* Sr2PoS [P4/mmm]: HSE06 hybrid DFT mean atomic volume 34 Å^3/atom
* RuMgCa<sub>2</sub>O<sub>6</sub> [C2/m, No. 12]: PBEsol+DMFT largest long-lived d-shell local moment in the paramagnetic state 1.312 μ_B, max. d-shell μ<sub>inst</sub> 2.050 μ_B
* Cu<sub>5</sub>Pd<sub>4</sub> [Immm, No. 71], neutral V<sub>Pd</sub>, Cu-rich limit, 27-atom supercell: HSE06 hybrid DFT (remark: doubtful: it includes the strain energy of another functional's geometry) defect formation energy 1.1 eV
* AlMoTiN [P-3m1, No. 164], neutral Ti<sub>Mo</sub>, 32-site supercell: DFT-LDA DOS near E<sub>F</sub> (about ±0.4 eV) 0.528 states/eV per atom